| Formula | Symmetry | Theory | Result |
|---|---|---|---|
| B2 ZnDy | - | DFT-r2SCAN | interband imaginary permittivity ε″ at 0.5 eV 18; interband imaginary permittivity ε″ at 0.75 eV 16; interband imaginary permittivity ε″ at 1 eV 15; interband imaginary permittivity ε″ at 1.25 eV 19; interband imaginary permittivity ε″ at 1.5 eV 21; interband imaginary permittivity ε″ at 2 eV 19 |
| TiCr₂Na₃Se₆ | C2/m, monoclinic | DFT-r2SCAN | electric field gradient Vzz at Cr 0.70 ×10²¹ V/m²; asymmetry parameter η of the Cr EFG tensor 0.09; abs(CQ) for Cr 2.54 MHz; highest-frequency Cr NQR line 1.27 MHz; electric field gradient Vzz at Ti 6.94 ×10²¹ V/m²; asymmetry parameter η of the Ti EFG tensor 0.08 |
| Ni₅BaSi₂ | Immm, orthorhombic | DFT-r2SCAN | interband imaginary permittivity ε″ at 0.5 eV 58; interband imaginary permittivity ε″ at 0.75 eV 40; interband imaginary permittivity ε″ at 1 eV 31; interband imaginary permittivity ε″ at 1.25 eV 31; interband imaginary permittivity ε″ at 1.5 eV 26; interband imaginary permittivity ε″ at 2 eV 18 |
| SnAu₂BaSb | I-4m2, tetragonal | r²SCAN+rVV10 | intraband plasma frequency 3.80 eV; root mean square (RMS) electron velocity on the Fermi surface 6.47 ×10⁵ m/s; resistivity–mean free path product (ρλ) 23.8 ×10⁻¹⁶ Ω m²; lowest plasma frequency ωp 3.34 eV; largest principal plasma frequency 4.01 eV; product of bulk resistivity and mean free path (ρ0λ) along the optimal axis 21.2 ×10⁻¹⁶ Ω m² |
| NaAlAsO₄F | C2/c, monoclinic | r²SCAN + spin-orbit coupling | bandgap (r2SCAN, SOC included) 4.76 eV |
| Sr₅As₃F | I4/mcm, tetragonal | DFT-HSE06 | calculated smallest direct band-gap energy Eg,dir 1.45 eV; calculated band gap with SOC 1.38 eV |
| AgPd₃Mg | C2/c, monoclinic | DFT-r2SCAN | average Bader volume of Mg 5.6 Å^3; average Bader volume of Pd 18.5 Å^3; average Bader volume of Ag 17.0 Å^3 |
| CrAgKO₄ | P2₁/m, monoclinic | DFT-r2SCAN | E(VB) − E(VB−1) 0.00 eV |